Calculated properties

crystal  space group  case  method  E_vac − E_CBM [eV]
monoclinic Zn2SiF8  C2/m  (100) slab, d_slab = 8.7 Å  r2SCAN meta-GGA  3.7